Calculated properties

At the optB88-vdW//rev-vdW-DF2 level, the reaction Ir(CH2CHCHCH2)Cp(g) + CH3OH(g) → Ir(s) + 9/2 C2H2(g) + CO(g) + 3 H2(g) (remark: this method missed its lab check, putting depositions too far uphill) shows an electronic reaction energy of 10.02 eV, a reaction free energy with each gas at 1 bar (200 °C) of 4.34 eV, a reaction free energy with each gas at 1 bar (300 °C) of 3.37 eV and a reaction free energy with each gas at 1 bar (400 °C) of 2.38 eV. According to r2SCAN+rVV10, a shorted capacitor of polar (Pca21) Hf0.5Zr0.5O2 (001) between N-ended TiN(111) electrodes (8 cation planes thick, ordered alloy, rock-salt TiN strained to fit the film, abrupt single-domain model, polarization counted from cubic fluorite, with 1/2 H added for each outermost cation at its top interface) (remark: not checked against measurements; an electrode reconstructed) has a difference between the polarities in the two interfaces' mean electron barrier (polarized up minus down) of 0.12 eV, an energy difference between the polarities (polarized up minus down) of 0.42 J/m² and a voltage on the top electrode that makes both polarities equally stable (to first order) of -0.27 V. At the RPBE//rev-vdW-DF2 level, the reaction Al(CH3)3* → Al(CH3)2* + CH3* on Mo(321) precovered with 6.3 Br per nm² (1.11 nm² cell) shows an energy of the transition state relative to the gas-phase reactant of 1.40 eV. At the DD-r2SCAN level, a nitrogen–magnesium defect pair (N_O–Mg_Zr) in monoclinic zirconium oxide (space group P2_1/c) (ground-state configuration in each charge state) (remark: not checked against measurements) shows a relaxation volume (charge 0) of 1.8 Å³. At the hybrid DFT (HSE06) level, C interstitial near the polar-face interfaces of SiO2 on 4H-SiC, model 3 (0.6 Å into the amorphous SiO2 from interface 2, the C face, (000-1), of 4H-SiC against SiO2, bonded to 1 C + 1 O at charge +2, bonded to 1 C + 1 H + 2 Si at charge -2) (remark: one site in one model; shallow levels aren't counted; includes a wider rearrangement of the stack; the defect moves or rebonds away from this site) shows a stable charge with the Fermi level at the VBM of 4H-SiC of 2 e and a stable charge with the Fermi level at the CBM of 4H-SiC of -1 e. At the DFT (r2SCAN) level, Ru (space group Fm-3m) (in tension along [221], other stresses relaxed) (remark: past the first instability in r2SCAN) shows a volume change (at 17.5% tensile strain) of 8.7 %. At the DFT (r2SCAN) level, an O atom (bonded to 2 In and 1 Zn; 3.12 Å from the defect) at an O vacancy (charge 0; the missing O was bonded to 2 In and 2 Zn; nearest metals Zn at 1.8 Å, In at 1.9 Å, Zn at 2.1 Å, In at 2.4 Å and Ga at 3.4 Å) in amorphous oxide with a metal composition of In:Ga:Zn = 4:2:3 (remark: such values missed their lab check; a learned potential made the glass) shows a quadrupole coupling C_Q of ¹⁷O of -2.90 MHz and a field-gradient asymmetry η of 0.83. At the harmonic transition-state theory on rev-vdW-DF2 level, the reaction CH3Cl* → CH3* + Cl* on Al/Cu-terminated θ-CuAl2(101) (remark: this method missed its lab check on barriers) shows a log10 of the forward rate constant in s⁻¹ (200 °C) of 5.9, a log10 of the forward rate constant in s⁻¹ (300 °C) of 6.9, a log10 of the forward rate constant in s⁻¹ (400 °C) of 7.7, a log10 of the backward rate constant in s⁻¹ (300 °C, per site at unit coverages) of -8.9 and a log10 of the reaction probability per collision from the gas (300 °C) of -5.2. According to DFT (PBEsol), the band of the Si-Cl stretch of Cl bonded to Si (one mode per cell) at the reacting site after the step O-H* + SiMe3Cl → O-SiMe2Cl* + CH4 on a-SiO2 (4.1 OH/nm²) (1.5 nm² surface cell) (remark: such values missed their lab check in r2SCAN+rVV10; one small patch, and a learned potential made the glass; the product may have lower forms; less sure, as it couples to atoms that were held) has a harmonic wavenumber of 451 cm-1. At the HISS level, a vacancy–calcium defect pair (V_O–Ca_Hf) in monoclinic hafnium dioxide (at the O site with 3 Hf neighbors (average distance 2.08 Å), spin moment 0 μB in the +2 charge state and 1 μB in the +1 charge state, with the +1 charge state in a metastable structure) (remark: one charge is never the lowest (negative U)) shows a mass-weighted displacement ΔQ between the charge states (+2/+1) of 3.51 amu^½ Å and a largest displacement of an atom between the charge states (+2/+1) of 0.17 Å. At the LAK with a full core hole on r2SCAN geometries level, an O atom (neighbours Zn at 1.96 Å (which has 4 O), Zn at 1.98 Å (4 O), Zn at 2.03 Å (5 O), In at 2.14 Å (5 O)) in amorphous oxide with a metal composition of In:Ga:Zn = 5:1:6 (no defects, quench #7, broadening = 1 eV, energy calibrated to expt. ZnO peak) (remark: not checked against measurements; a learned potential made the glass) shows a peak cross-section of the O K-edge absorption (1st of 2 peaks) of 1.48 Mb and a peak cross-section of the O K-edge absorption (2nd of 2 peaks) of 0.57 Mb. At the DFT (r2SCAN) level, a vacancy–phosphorus defect pair (V_Mo–P_S) in 2H-molybdenum(IV) sulfide (2H polytype, at the measured lattice, charge -3, C1 but nearly Cs symmetry, local vibrational mode: the 2nd highest of 2, in a phonon gap) (remark: its lab check passed, but had no case like this; the structure may be metastable in r2SCAN) shows an isotope shift of the harmonic wavenumber (³⁴S in place of ³²S at an S 2.08 Å from the defect's P) of -1.9 cm-1. According to hybrid DFT (HSE06), migration of the gallium interstitial in α-beryllium monoxide (path: the lowest for long-range travel within one plane, charge +1) (remark: not checked against measurements) has a migration barrier of 1.59 eV. According to DFT (PBEsol), (Be + W)-doped rutile TiO2 (16-f.u. cell, Ti sites substituted with 1 Be and 1 W) (space group P1, lowest-energy configuration sampled, fully relaxed at zero pressure, a ≤ b in the parent rutile frame) (remark: not checked against measurements; the rutile cell is partly reconstructed; the rutile cell can't hold a distortion that may lower it) has a lattice constant a of 4.593 Å, a lattice constant b of 4.643 Å, a lattice constant c of 2.935 Å, a volume per formula unit of 31.29 Å³ and a largest deviation of a cell angle from 90° of 0.2 degrees. At the DFT (r2SCAN) level, BAs (F-43m) with Mg on 3.12% of the B sites (1.1×10²¹ cm⁻³) (periodic array of neutral dopants, at the undoped r2SCAN lattice, no spin-orbit coupling) (remark: the same calculation in HSE06 missed its lab check; the mass is rough, as the band is strongly mixed) shows an optical effective mass of the holes of 0.400 m_e and a unscreened plasma energy of 1.98 eV. At the r2SCAN ΔSCF level, the metal atom (of those within 4 Å) whose 1s level changes most at an O vacancy (charge +2) in melt-quenched amorphous InGaZnO4 (quench rate 270 K/ps) (remark: not checked against measurements; a learned potential made the glass; some sites aren't minima in HSE06; some sites include a lasting rearrangement of the glass) shows a scatter (1σ) of the core-level In 3d binding-energy shift (over 14 sites where that is In) of 0.26 eV. According to r2SCAN on HSE06 geometries, a substitutional gold impurity at the silicon site (Au_Si) in zinc-blende Si0.5Ge0.5 (an ordered alloy, charge +1, spin 1, about C1 symmetry, nucleus: Si with 4 Ge at 2.39 to 2.40 Å, 3.96 Å from the atom with the most spin) (remark: the ground state is unsure) has a net spin on the atom (in its Voronoi cell) of 0.037 electrons. At the transition-state theory on r2SCAN+rVV10 level, the etch step (*Si)2SiBr2 + HF(g) → (*Si)SiBr2F + *SiH (HF breaking the Si-Si back bond; once the site has reacted with 1 Br2) on Si(100)-2×1 with the dangling bond of every dimer atom saturated by one Br (cell area 1.18 nm²) (remark: this method missed its lab check on barriers; includes the strain of a crowded layer; one ligand starts as a bridge to another atom) shows a log10 of the rate of crossing the barrier in s⁻¹ (from the gas at 1 Torr, per free site, 25 °C) of -22.0, a log10 of the rate of crossing the barrier in s⁻¹ (from the gas at 1 Torr, per free site, 250 °C) of -11.6, a log10 of the rate of crossing the barrier in s⁻¹ (from the gas at 1 Torr, per free site, 600 °C) of -5.9, a log10 of the rate constant of crossing the barrier in s⁻¹ (from the adsorbed state, 25 °C) of -16.2 and a log10 of the rate constant of crossing the barrier in s⁻¹ (from the adsorbed state, 250 °C) of -4.6. At the binary-encounter-Bethe (BEB) theory on G0W0 levels//ωB97X-D3(BJ) level, gaseous AlMe2(CH2SiMe3) (name: dimethyl(trimethylsilylmethyl)aluminium) (remark: not checked against measurements) shows an electron-impact ionization rate coefficient (Maxwellian electrons, kT = 2 eV) of 6.5e-16 m³/s, an electron-impact ionization rate coefficient (Maxwellian electrons, kT = 3 eV) of 5.5e-15 m³/s, an electron-impact ionization rate coefficient (Maxwellian electrons, kT = 5 eV) of 3.7e-14 m³/s and an electron-impact ionization rate coefficient (Maxwellian electrons, kT = 10 eV) of 1.9e-13 m³/s. At the HISS level, N on O's site next to interstitial H in β-Ga2O3 (space group C2/m) (on the O site with 3 Ga neighbours at a mean 1.91 Å, net spin 1 μB at charge +3 and 0 μB at charge +2, in a metastable form at charge +2) (remark: the pair isn't bound at some charges; such values missed their lab check) shows a relaxation energy (charge +3, from the geometry of charge +2) of 2.03 eV, a Huang Rhys factor (charge +3, from the geometry of charge +2) of 63, an effective phonon energy (charge +3, along the +3/+2 configuration coordinate) of 29 meV, a relaxation energy (charge +2, from the geometry of charge +3) of 1.57 eV, a Huang Rhys factor (charge +2, from the geometry of charge +3) of 54 and an effective phonon energy (charge +2, along the +3/+2 configuration coordinate) of 26 meV. At the r2SCAN+rVV10 level, a shorted capacitor of wurtzite Al0.67Sc0.33N (0001) between Pt(111) electrodes (8 cation planes thick, ordered alloy with zigzag chains of the rarer cation, fcc Pt strained to fit the film, abrupt single-domain model, polarized from bottom to top, with one added H atom in the layer of cation plane 5 from the bottom, one per 55 Å², neutral cell, planes counted from the interface that the polarization points away from) (remark: not checked against measurements) shows an out-of-plane polar cation-anion offset in cation plane 7 of 0.56 Å and an out-of-plane polar cation-anion offset in cation plane 8 of 0.61 Å. According to rev-vdW-DF2 with HSE06 band edges, a substitutional tungsten impurity at the cadmium site (W_Cd) in ordered Mg0.75Cd0.25Te (space group P-43m) (ordered alloy, chemical potentials referenced to the elemental phases) (remark: not checked against measurements) has a formation energy with Fermi level in mid gap of 4.76 eV and a most stable charge with Fermi level in mid gap of 1 e. According to RPBE on r2SCAN geometries, the recoil ejection of S from the surface of initially bare Cu(110), then modified (added S: 16.7 per nm²) (kick along the outward normal to the S atom, which has 4 S-Cu bonds to the surface and is outermost, 0.72 nm² cell at 0 K) (remark: the same calculation in r2SCAN missed its lab check on differences between elements' cohesive energies) has a frozen-atom removal energy (to take neutral S far away with every atom frozen) of 4.25 eV. At the harmonic transition-state theory on r2SCAN+rVV10//rev-vdW-DF2 level, NiCl2(ad) → NiCl(ad) + Cl(ad) on Ni/Si-terminated NiSi(111) precovered with N(CH3)2 at 3.5 × 10¹⁴ cm⁻² (supercell area of 1.16 nm²) (remark: the same calculation in rev-vdW-DF2 missed its lab check on clean surfaces' barriers; the layer rearranges into a higher form than its reference, and a lower one may exist) shows a log10 of the backward rate constant in s⁻¹ (300 °C, per site at unit coverages) of 0.0 and a log10 of the reaction probability per collision from the gas (300 °C, if the layer doesn't block it) of 0.0.